Simulation summary

An ordered monolayer of the thiol C6H6S (R-SH → RS* + ½ H2, R = phenyl) on bare Ir(111) substrate (3.93 molecules per nm², 2 per cell) was studied in optB88-vdW on rev-vdW-DF2 geometries (remark: this kind of calculation missed its lab check; such changes were mostly too negative; noisy by about 0.05 eV), where its Φ_coated − Φ_uncoated equals -1.84 eV.